{"compound": "PdPtCo2O4", "space_group": "P2/m", "system": "+2.25% biaxial strain in the (010) plane", "method": "GGA-PBE", "density of states within about 0.2 eV of the Fermi level [states/eV per atom]": 0.240, "energy relative to the unstrained cell [meV/atom]": 14.58, "mean in-plane stress, positive in tension [GPa]": 9.726}
{"compound": "Mg2ScTa", "space_group": "Pmm2", "system": "+2.4% biaxial strain in the (001) plane, other dimensions held", "method": "GGA-PBEsol", "density of states within about 0.2 eV of the Fermi level [states/eV per atom]": 0.973, "energy relative to the unstrained cell [meV/atom]": 10.70, "mean in-plane stress, positive in tension [GPa]": 3.545}
{"compound": "Cu2PbNP", "space_group": "P4/mmm", "method": "r²SCAN", "density of states within about 0.2 eV of the Fermi level [states/eV per atom]": 0.620}
{"compound": "Nb3CN2", "space_group": "P-3m1", "method": "revPBE", "density of states within about 0.2 eV of the Fermi level [states/eV per atom]": 0.437}
{"compound": "TaTi3Si2Ge2", "space_group": "Pmmm", "system": "-3% biaxial strain in the (100) plane", "method": "GGA-PBE", "remark": "doubtful: the average over energy may be far from the value at the Fermi level itself, and can even change the other way", "density of states within about 0.2 eV of the Fermi level [states/eV per atom]": 0.593}
{"compound": "RuIr", "space_group": "P-6m2", "system": "on the lattice of LiIr", "method": "SCAN", "remark": "doubtful", "density of states within about 0.2 eV of the Fermi level [states/eV per atom]": 0.843}
{"compound": "Ge2Ti2Te5", "space_group": "P-3m1", "system": "+2% uniaxial strain along [11-20]", "method": "r²SCAN+rVV10", "density of states within about 0.2 eV of the Fermi level [states/eV per atom]": 0.739}
{"compound": "MgTaInC", "space_group": "P-6m2", "method": "GGA-PBEsol", "density of states within about 0.2 eV of the Fermi level [states/eV per atom]": 0.502}
{"compound": "InNbCSn", "space_group": "P3m1", "system": "at 0.5 GPa", "method": "GGA-PBE", "density of states within about 0.2 eV of the Fermi level [states/eV per atom]": 0.476, "mean Fermi velocity [10⁵ m/s]": 3.557}
{"compound": "C40 NbSi2", "space_group": "P6_422", "method": "PBE+rVV10L", "density of states within about 0.2 eV of the Fermi level [states/eV per atom]": 0.391}
{"compound": "HfTiN2", "space_group": "P4/mmm", "method": "r²SCAN", "density of states within about 0.2 eV of the Fermi level [states/eV per atom]": 0.406, "mean Fermi velocity [10⁵ m/s]": 7.421}
{"compound": "Hf3Zr2CN4", "space_group": "Immm", "system": "+1.2% biaxial strain in the (001) plane", "method": "GGA-PBEsol", "density of states within about 0.2 eV of the Fermi level [states/eV per atom]": 0.293, "energy relative to the unstrained cell [meV/atom]": 5.621, "mean in-plane stress, positive in tension [GPa]": 6.412}